{"compound": "freestanding ZrO₂ membrane with (101) faces and 6 cation layers, derived from the tetragonal P42/nmc polymorph", "system": "bare slab, Sm-doped in the central layers, 2 Zr replaced and 1 O removed per 45 Å² cell, indexed to a 3.6 × 3.6 × 5.2 Å cell", "method": "one-shot HSE06 on r2SCAN+rVV10 orbitals and geometries", "remark": "not checked against measurements; the doped film is only metastable", "Sm incorporation energy from bixbyite Sm₂O₃ with monoclinic ZrO₂ formed [eV per Sm]": -0.219}
{"compound": "free-standing rutile (P42/mnm) TiO₂(110) slab with 6 cation layers", "system": "2 × 1 lateral supercell, no passivation, Sm_Ti ×2 and V_O ×1 per 38 Å² cell, dopants in the outermost cation plane", "method": "LDA on r2SCAN+rVV10 geometries", "remark": "not checked against measurements; includes a lasting rearrangement of the host", "solution energy (taking up bixbyite Sm2O3 and giving off rutile TiO2) [eV per Sm]": 0.194, "E_vac offset change vs. undoped film (dopant-side face − far face) [eV]": -0.38}